Calculated properties

ordered MoAs0.5P0.5(100) surface [Pmn21, No. 31], 8.2 Å slab by DFT-PBEsol → nearest-neighbor distance averaged over all atoms 2.409 Å, separation of the film's two opposite outermost atomic planes 6.746 Å, shortest nearest-neighbor distance 2.314 Å
Ti4NbN5 (titanium niobium nitride) [Immm, No. 71], substitutional O impurity at the N site (site 3 of 3), with 10% oxygen by LAK → density of states within about 0.4 eV of the Fermi energy 0.418 states/eV per atom
cubic perovskite BaZrO3, neutral Zr monovacancy, 40 atoms per supercell, pure elements as reference by DFT-PBE (remark: doubtful: it includes the strain energy of another functional's geometry) → defect formation energy 15.74 eV
Sr2Ca2SiGe [Pmn21], (100) surface, 9.8 Å film by DFT (LDA) → ionization potential (IP) 3.07 eV